DFT results

At the harmonic transition-state theory on rev-vdW-DF2 level, the elementary step BCl3* + * → BCl2* + Cl* on Mo(111) (remark: this method missed its lab check on barriers) shows a log10(kf/s⁻¹) at 200 °C of 12.3, a log10(kf/s⁻¹) at 300 °C of 12.4, a log10(kf/s⁻¹) at 400 °C of 12.5, a lg(k_rev/s⁻¹) at 300 °C, site-normalised, unit coverages of 7.6 and a reactive sticking coefficient at 300 °C (log10) of 0.0. At the harmonic transition-state theory on optB88-vdW//rev-vdW-DF2 level, loss of one H atom from adsorbed AlHF to the surface, forming AlF* and H*, on Al-terminated RuAl(100) (remark: the same calculation in rev-vdW-DF2 missed its lab check on barriers) shows a log10(kf/s⁻¹) at 200 °C of 5.8, a log10(kf/s⁻¹) at 300 °C of 7.1, a log10(kf/s⁻¹) at 400 °C of 8.0 and a lg(k_rev/s⁻¹) at 300 °C, site-normalised, unit coverages of 11.1.